DFT results

bare Mo(110), full inhibitor layer of thiophene (bound by thiophene → C4H4S*), 1.54 nm² cell, 2.6 molecules per nm²; r2SCAN+rVV10 (remark: a denser layer of further products may form); mean length of the C-Mo bonds to the surface: 2.32 Å; mean length of the S-Mo bonds to the surface: 2.46 Å; mean Bader charge of a molecule's largest adsorbed fragment: -1.70 e; change in the cell's dipole moment from the uninhibited surface (positive if its positive end points outward): 0.81 e Å